DFT results

[HSE06] Ca-doped t-HfO2 (P42/nmc) with 3.12% cation substitution, 1.56% charge-compensating and 1.56% uncompensated O vacancies per O site, stress-free, one quasi-random Hf31CaO62 cell (remark: the same calculation in r2SCAN+rVV10 missed its lab check; the tetragonal cell is distorted, and is tetragonal only on average): mean static permittivity (at fixed strain) = 33.3, lowest principal static permittivity (at fixed strain) = 21.9, middle principal static permittivity (at fixed strain) = 35.2, highest principal static permittivity (at fixed strain) = 42.9
[HSE06 on r²SCAN geometries] amorphous Ga-Zn oxide (Ga:Zn = 1:2), Zn atom (neighbours O at 1.85, 1.90 and 1.95 Å; nearest metal Zn at 2.87 Å; 2.6 Å from the defect) at an O vacancy (charge +2; the missing O was bonded to 2 Ga and 2 Zn; nearest metals Zn at 2.1 Å, Ga at 2.2 Å, Ga at 2.5 Å, Zn at 2.6 Å and Zn at 3.1 Å) (remark: such values missed their lab check; a learned potential made the glass; includes a lasting rearrangement of the glass): quadrupole coupling C_Q of ⁶⁷Zn = 51.6 MHz, field-gradient asymmetry η = 0.71
[PBEsol ΔSCF on r²SCAN+rVV10 geometries] hydroxylated m-ZrO2(-111) at a bridging OH coverage of 4.5 nm⁻², Si atom (bonded to 3 Cl and Si) of intact adsorbed Si2Cl6, coverage 0.75 per nm² (remark: not checked against measurements; partly dissociated, with a bond stretched by over 18%; a bond of the surface opens): core-level Si 2p3/2 binding-energy shift (relative to Si bonded to 3 Cl and Si in gaseous Si2Cl6) = -2.46 eV
[DD-r²SCAN] cubic Sc2O3 (Ia-3), Al on Sc's site next to Zr on Sc's site, in its lowest form at each charge (remark: not checked against measurements): lowest principal value of the elastic dipole (positive if it expands the crystal) (charge -1, Fermi level at the valence band top) = -5.4 eV, middle principal value of the elastic dipole (positive if it expands the crystal) (charge -1, Fermi level at the valence band top) = -3.0 eV, highest principal value of the elastic dipole (positive if it expands the crystal) (charge -1, Fermi level at the valence band top) = -0.9 eV
[HISS] monoclinic gallium(III) oxide, O_i defect, net spin 0 μB at charge 0 and 1 μB at charge -1, in a metastable form at charge 0 (remark: a lower electronic state was found; one charge is never the lowest (negative U); the host also self-traps holes; such values missed their lab check): vertical emission energy if radiative (hole capture at charge -1) = 0.97 eV
[ωB97M-V/SMD//B3LYP-D4 with no outer waters] [Ca(C6H4O2)(OH)(H2O)5]- (solvent: water), distorted dodecahedral, singlet, ligand bound by 2 phenolic O; ligand, in any protonation state: catecholate: HOMO energy = -6.977 eV, LUMO energy (may be a diffuse state) = 0.615 eV, continuum solvation energy = -297.8 kJ/mol, dipole moment (about the center of mass) = 7.40 D
[r²SCAN ΔSCF] zinc-blende GaAs (F-43m), Be on Ga's site next to Te on As's site, charge 0, atom: Te with 1 Be at 2.51 Å and 3 Ga at 2.67 Å, part of the defect (remark: such values missed their lab check, which had only other elements; one k-point can split like atoms by about 0.3 eV): core-level Te 3d binding-energy shift (relative to Te on As's site at charge +1) = -0.34 eV, initial-state part of the Te 3d shift (relative to Te on As's site at charge +1) = -0.38 eV, final-state (screening) part of the Te 3d shift (relative to Te on As's site at charge +1) = 0.04 eV
[r²SCAN on HSE06 geometries] cubic yttria, N_O–Va_Y center, charge -1, spin 1/2, on the Y site with 6 O at a mean 2.28 Å, about C1 symmetry, nucleus: O with 4 Y at 2.26 to 2.34 Å, 2.89 Å from the atom with the most spin (remark: this charge is never the stable one; in a test radical the isotropic part was over 25% off the all-electron value): isotropic ¹⁷O hyperfine coupling a = -8.23 MHz, axial ¹⁷O hyperfine coupling b (A∥ = a + 2b) = -4.11 MHz
[HSE06 on r²SCAN geometries] amorphous oxide of In and Ga in the atomic ratio 1:2, O atom (neighbours Ga at 1.86 Å (which has 4 O), In at 2.02 Å (4 O), In at 2.34 Å (5 O); 1.7 Å from the defect) at an O vacancy (charge +2; the missing O was bonded to 2 In and 1 Ga; nearest metals In at 1.6 Å, Ga at 2.6 Å, In at 2.6 Å, Ga at 3.1 Å and Ga at 3.6 Å) (remark: such values missed their lab check; a learned potential made the glass; includes a lasting rearrangement of the glass): quadrupole coupling C_Q of ¹⁷O = 7.44 MHz, field-gradient asymmetry η = 0.24
[HSE06] cubic indium phosphide (F-43m), C_P–Cd_In center, charge -1, spin 1/2, about C3v symmetry, nucleus: In with 4 P at 2.55 to 2.56 Å, 4.68 Å from the atom with the most spin, mean of 3 alike (remark: the isotropic part lacks core polarization): principal ¹¹⁵In hyperfine value (smallest in size) = -14.4 MHz, principal ¹¹⁵In hyperfine value (middle in size) = -14.7 MHz, principal ¹¹⁵In hyperfine value (largest in size) = -15.7 MHz
[r²SCAN on r²SCAN+rVV10 geometries] clean β-Si3N4(0001) surface, Si atom (in C5H16NSi2; bonded to N and 2 C, and to N of the surface) of reacted SiMe3(NHSiMe3) (split into C5H16NSi2 (on N and Si) and CH3 (on Si)), coverage 0.67 per nm² (remark: the surface is metastable, as it has a lower form; other products may be lower): Bader charge of Si (ground state) = 2.90 e, Bader charge of Si (with the core hole, counting its charge) = 2.33 e, adsorbate's gain of Bader electrons with the core hole (which overstates the charge transfer) = 0.37
[harmonic transition-state theory on r²SCAN+rVV10//rev-vdW-DF2] (CH3)3CNH2* → CH3C(CH2)(CH3)NH2* + H* on Rh(111) with 2.5 Me-amd per nm², 1.57 nm² cell, Me-amd: N,N'-dimethylacetamidinate (remark: the same calculation in rev-vdW-DF2 missed its lab check on clean surfaces' barriers; the slab's lower magnetic state isn't used; may be too fast, as any rise to the separated fragments isn't counted): log10 of the forward rate constant in s⁻¹ (200 °C) = 6.5, log10 of the forward rate constant in s⁻¹ (300 °C) = 7.6, log10 of the forward rate constant in s⁻¹ (400 °C) = 8.3
[r²SCAN+rVV10] θ-TaN(0001) with a full layer of NH in the next N sites and adsorbed NF3, coverage 1.12 per nm², intact (remark: an idealized termination; at best metastable, as a reacted form is lower in r2SCAN+rVV10): deformation energy of the surface = 0.00 eV, deformation energy of the adsorbate = 0.00 eV, interaction energy of the deformed adsorbate and surface = -0.20 eV, nonlocal dispersion term of the adsorption energy = -0.16 eV, zero-point energy change on adsorption = 0.01 eV, highest harmonic wavenumber of the adsorbate = 1037 cm-1
[r²SCAN+rVV10//rev-vdW-DF2] the reaction MoH2(EtCp)2* → MoH2(cyclo[C(CHCH3)CHCHCHCH])(EtCp)* + H* on Mo(110) precovered with 1.7 (EtCp) per nm², 1.75 nm² cell (remark: the same calculation in rev-vdW-DF2 missed its lab check on clean surfaces' barriers; an adsorbate's ring lies on the surface, and has nearly left its metal): activation barrier from the adsorbed reactant = 0.78 eV
[DD-PBE0 on HSE06 geometries] alpha-quartz SiO2 (P3221), Hf on Si's site next to Zr on Si's site, charge +1, spin 1/2, about C1 symmetry, nucleus: Zr with 6 O at 1.90 to 2.82 Å, part of the defect, 2.19 Å from the atom with the most spin: quadrupole coupling eQVzz/h of ⁹¹Zr = -64.9 MHz, net spin on the atom (in its Voronoi cell) = -0.019 electrons
[HSE06 on r²SCAN geometries] amorphous In-Zn oxide (In:Zn = 2:1), O atom (bonded to 2 In and 2 Zn; to 2 In and 1 Zn without the defect; 1.58 Å from the defect) at an O vacancy (charge +2; the missing O was bonded to 2 In and 1 Zn; nearest metals Zn at 1.5 Å, In at 2.1 Å, Zn at 2.7 Å, In at 2.9 Å and Zn at 3.1 Å) (remark: such values missed their lab check; a learned potential made the glass; the sign means little, as η is near 1): quadrupole coupling C_Q of ¹⁷O = 4.15 MHz
[r²SCAN+rVV10] SiO2 on Si0.75Ge0.25(001) coherently strained to Si, Si dangling bond (backed by two Si and one Ge, a model of the Pb1 centre) near the interface, 1.0 Å into the Si0.75Ge0.25 from interface 1, total charge 0, reaction: Si-H + HCl → Si-Cl + H2 (remark: one path at one site in one model; not checked against measurements): forward barrier = 1.11 eV, reverse barrier = 0.92 eV, reaction energy (final less initial state) = 0.19 eV
[HSE06 on r²SCAN+rVV10 geometries] a free-standing (101) film of 8 cation layers cut from polar orthorhombic (Pca21) HfO2, polar axis c, with 1 × (O replaced by 2 F) on each face per 36 Å² cell (remark: not checked against measurements; includes the effect of the field from its faces' net charge; the bare film is only metastable; it may have no barrier to the lower form; only metastable): energy change from the bare film (per O replaced by 2 F, taking up HF and giving off H2O, negative if favorable) = -3.243 eV
[r2SCAN] As dangling bond with one As, one Ga and one In back-bond, its As atom replaced by Se, near the interface of Al2O3 on As-terminated In0.5Ga0.5As(001), 0.9 Å into the In0.5Ga0.5As from interface 1, the upper As-terminated (001) face of In0.5Ga0.5As against Al2O3 (remark: one site in one model; not checked against measurements): passivation reaction energy (negative if exothermic) exchanging atoms with trigonal Se and grey As (Fermi level at mid-gap of In0.5Ga0.5As) = -0.99 eV
[optB88-vdW//rev-vdW-DF2] reaction HfCpNCl2* → HfNCl2* + (Cp)* on Hf/N-terminated HfN(100) (remark: this method puts whole depositions too far uphill): reaction energy (each species adsorbed separately) = -0.20 eV
[B3LYP-D4/C-PCM] second transition state in the aqueous cleavage of the Si-C bond of SiF3-CH2F (a cluster model of a low-k film, as made or after a plasma) by HF2⁻, 3 further explicit waters, etchant at 1 mol/L, associative path; at this point: Si-F forms and H transfer: Si-C distance (bond to the leaving group) = 1.899 Å, magnitude of the imaginary frequency = 96 cm-1, Si-F distance (forming bond) = 2.383 Å, angle between the forming bond and the bond to the leaving group = 180 degrees
[r²SCAN on HSE06 geometries] θ-Al2O3 (C2/m), F on O's site next to N on O's site, charge +1, spin 1/2, on the O site with 3 Al at a mean 1.83 Å and the O site with 3 Al at a mean 1.79 Å, about C1 symmetry, nucleus: Al with 4 O at 1.86 to 1.99 Å and 1 N at 1.88 Å, 1.88 Å from the atom with the most spin (remark: the isotropic part lacks core polarization): isotropic ²⁷Al hyperfine coupling a = -35.1 MHz, axial ²⁷Al hyperfine coupling b (A∥ = a + 2b) = -0.55 MHz
[HSE06 on r²SCAN geometries] amorphous oxide of Ga and Zn in the atomic ratio 5:1, O atom (bonded to 3 Ga; 3.26 Å from the defect) at interstitial H (charge -1; as a hydroxyl; nearest metals Ga at 2.3 Å, Ga at 2.3 Å, Zn at 3.0 Å, Ga at 3.0 Å and Ga at 3.1 Å) (remark: such values missed their lab check; a learned potential made the glass; the structure isn't a minimum in HSE06; metals trap two of the electrons): quadrupole coupling C_Q of ¹⁷O = 5.96 MHz
[HSE06] 3C-gallium phosphide, gallium-vacancy-assisted migration of gallium-site hafnium, path: the lowest for long-range travel, charge -2 (remark: a rival form or path lies close; not checked against measurements): migration volume (positive if pressure raises the barrier) = 6.0 Å³, slope of the migration barrier with tensile biaxial strain in the (001) plane (minimum over orientations) = -100 meV/%, slope of the migration barrier with tensile biaxial strain in the (001) plane (maximum over orientations) = 29 meV/%, slope of the migration barrier with tensile strain under uniaxial stress along [110] (minimum over orientations) = -58 meV/%, slope of the migration barrier with tensile strain under uniaxial stress along [110] (maximum over orientations) = 45 meV/%